Crystal, Symmetry, Functional, Result
Ca3In3S3I2Cl, Cm, r2SCAN+rVV10, mean nearest-neighbour (NN) distance of chlorine for a coordination number of 3 2.739 Å; mean nearest-neighbour (NN) distance of iodine for a coordination number of 3 3.121 Å
Br1 Cl2 Cu2 Hg1 I1, P1, HSE, mean nearest-neighbour (NN) distance of chlorine for a coordination number of 3 2.439 Å
β-Y₂NCl₃, -, r²SCAN, mean nearest-neighbour (NN) distance of chlorine for a coordination number of 3 2.793 Å
Ag1 Cd1 Cl2 I1, Cm, GGA-PBEsol, mean nearest-neighbour (NN) distance of chlorine for a coordination number of 3 2.642 Å; mean nearest-neighbour (NN) distance of iodine for a coordination number of 3 2.844 Å